r2SCAN+rVV10 gives hexagonal ScInSb2 (P6_3/mmc) a crystal density of 6.17 g/cm3, a decomposition energy ΔEd (compound minus competing phases) of 254 meV atom⁻¹, an E_coh of 3.52 eV/atom and a DOS at the Fermi level of 0.55 per eV per atom.

r²SCAN gives monoclinic MgB2O3F2 (P2_1) a crystal density of 3.20 g/cm3, a decomposition energy ΔEd (compound minus competing phases) of 136 meV atom⁻¹ and an E_coh of 5.92 eV/atom.

r²SCAN predicts that tetragonal K2Na2Nb2VMoO12 (P4mm) (nonmagnetic calculation) has a crystal density of 4.30 g/cm3, an E_coh of 5.56 eV/atom and a DOS at the Fermi level of 0.111 per eV per atom.

r²SCAN predicts that SrTiO (C2/m) has a crystal density of 4.83 g/cm3, a decomposition energy ΔEd (compound minus competing phases) of 78 meV atom⁻¹, an E_coh of 5.03 eV/atom and a DOS at the Fermi level of 0.25 per eV per atom.